1. InGaPAs in Pmm2, biaxial ε_∥ = +1.5%, (001) plane: DFT-LDA energy relative to the unstrained cell 3.331 meV/atom, mean in-plane stress, positive in tension 1.501 GPa
2. ZrSe₂ (zirconium diselenide) in Fm3̄m: r2SCAN meta-GGA mean Fermi velocity 3.387 10⁵ m/s
3. CrMoO₆ in P4/mmm: PW91+U net magnetic moment 0.00 μB/atom
4. In₄PAsSb₂ in R3m: PET-OMat-S (machine-learned potential) elastic constant C44 17.97 GPa, Poisson's ratio (Hill average) 0.294, Vickers hardness (empirical estimate) 3.035 GPa, longitudinal speed of sound in a polycrystal 3.635 km/s, transverse speed of sound in a polycrystal 1.964 km/s, elastic Debye temperature 205.1 K
5. K₅CsS₆ in Amm2: PET-OMAD-S (machine-learned potential) lowest optical phonon at the zone centre (negative if imaginary) 66.84 cm⁻¹
6. AuGaF4 in Cmmm, on the lattice of AuScF4: B3LYP computed band gap 2.39 eV
7. HfTiV₂N₄ in P2/m, biaxial ε_∥ = +3%, (001) plane: DFT (PBE) density of states within about 0.2 eV of the Fermi level 0.563 states/eV per atom
8. LaMg₂ in P6₃/mmc: PBEsol+D3(BJ)+U density of states within about 0.4 eV of the Fermi level 1.097 states/eV per atom
9. La₂TiBiO₆ in P4/mmm: r2SCAN meta-GGA density of states within about 0.2 eV of the Fermi level 0.461 states/eV per atom
10. AlB₅N₆ in R32: PBE+D3(BJ) lattice constant a 4.529 Å, lattice constant c 19.09 Å, density 2.425 g/cm³, mean distance to the nearest neighbour 1.487 Å
11. MnI2, sheet, +2% uniaxial strain along a shortest lattice vector: HSE06 hybrid DFT largest spin moment on one atom 4.515 μB
12. Pb₃S₂Se in I4/mmm: SevenNet-0 (machine-learned potential) (remark: without LO-TO splitting) highest zone-center phonon frequency 166 cm-1
13. PbVCSn in P3m1, in the unit cell of PbSiCSn: PW91 density of states within about 0.2 eV of the Fermi level 0.775 states/eV per atom, mean Fermi velocity 2.729 10⁵ m/s
14. PtCuSn₂ in P3̄m1: DFT (PBE) bulk modulus 95 GPa
15. ordered Ge₀.₃Si₀.₇ in R3m, biaxial ε_∥ = +2%, (0001) plane: TPSS computed band gap 0.43 eV; vs observed: Ge0.3Si0.7 (alloy, amorphous): optical gap = 1.5 eV (film, hydrogenated (a-SiGe:H), Tauc plot)
16. MgCd₄ZnTe₆ in Cm, biaxial ε_∥ = +1%, (001) plane: DFT-LDA mean electron effective mass 0.07 m_e